sapphire (Al2O3), F–C complex (FO–CO), in its lowest form at each charge
functional: r2SCAN
remark: the spin is unsure; the supercell may bias an open shell's anisotropy; not checked against measurements
P_min (q = +1, EF at VBM), lowest principal value of the elastic dipole tensor Pij (P > 0 for expansion): 4.7 eV
intermediate principal double-force moment of the defect (elastic dipole, positive = expansive), charge +1, Fermi level at the top of the valence band: 6.5 eV
largest eigenvalue of the defect force-dipole tensor at charge +1, with the Fermi level at the valence band edge (positive when the defect expands the lattice): 21.5 eV

wurtzite ZnO (No. 186), Zn–Cu complex (Zn_{i}–Cu_{Zn}), in its lowest form at each charge
functional: DD-r2SCAN
remark: not checked against measurements
P_min (q = +1, EF at VBM), lowest principal value of the elastic dipole tensor Pij (P > 0 for expansion): 13.6 eV
intermediate principal double-force moment of the defect (elastic dipole, positive = expansive), charge +1, Fermi level at the top of the valence band: 14.0 eV
largest eigenvalue of the defect force-dipole tensor at charge +1, with the Fermi level at the valence band edge (positive when the defect expands the lattice): 18.0 eV

diamond (C), C–S complex (C_{i}–S_{C}), in its lowest form at each charge
functional: r2SCAN
P_min (q = +1, EF at VBM), lowest principal value of the elastic dipole tensor Pij (P > 0 for expansion): 25.0 eV
intermediate principal double-force moment of the defect (elastic dipole, positive = expansive), charge +1, Fermi level at the top of the valence band: 44.0 eV
largest eigenvalue of the defect force-dipole tensor at charge +1, with the Fermi level at the valence band edge (positive when the defect expands the lattice): 75.3 eV

zinc-blende InP, Se–C complex (SeP–CP), in its lowest form at each charge
functional: HSE06
lowest principal value of the force dipole tensor at defect charge q = 0 (positive when it dilates the crystal): -6.8 eV
second-largest principal component of the elastic dipole tensor for charge state 0 (positive if the defect expands the lattice): -6.7 eV
elastic dipole tensor, max. principal value (q = 0, > 0 for expansion): -5.8 eV